At the RPBE + transition-state theory with r2SCAN vibrations level, Ru$_{2}$Al$_{3}$ [I4/mmm] (Al-rich by 0.2 at.%) (remark: the same calculation in r2SCAN missed its lab check on diffusion in compounds; uses lower magnetic states in which it wasn't relaxed; a lower path may exist) shows an activation energy for net-transport (non-tracer) diffusion of Ru along the c axis at 300 °C of 3.34 eV, a log₁₀ of the c-axis Ru diffusivity for net mass transport (not the tracer diffusivity) in cm²/s at 100 °C of -48.4, a log₁₀ of the c-axis Ru diffusivity for net mass transport (not the tracer diffusivity) in cm²/s at 300 °C of -32.6 and a log₁₀ of the c-axis Ru diffusivity for net mass transport (not the tracer diffusivity) in cm²/s at 400 °C of -28.2.